Calculated properties

Sc-Hf compound ScHf3 (space group Imm2, no. 44) by DFT (r2SCAN) => energy of formation 0.00 eV per atom